anatase TiO2 (space group I41/amd), Cr on Ti's site, charge 0, spin 1, about C2v symmetry, nucleus: Ti with 6 O at 1.94 to 1.98 Å, 3.75 Å from the atom with the most spin, mean of 2 alike by r2SCAN on HSE06 geometries (remark: hardly checked against measurements for such a metal; in a test radical the isotropic part was over 25% off the all-electron value) => A_iso(⁴⁷Ti) 0.86 MHz, ⁴⁷Ti anisotropic hyperfine coupling b (A∥ = a + 2b) -0.10 MHz
antiferrodistortive O3SrTi, Mn-for-Ti substitution (Mn(Ti)), charge -1, spin 2, about C1 symmetry, nucleus: Ti with 6 O at 1.80 to 2.05 Å, 3.89 Å from the atom with the most spin by PBEsol on HSE06 geometries (remark: hardly checked against measurements for such a metal; some of the distortion may be the host's own) => A_iso(⁴⁷Ti) -0.71 MHz, ⁴⁷Ti anisotropic hyperfine coupling b (A∥ = a + 2b) -0.28 MHz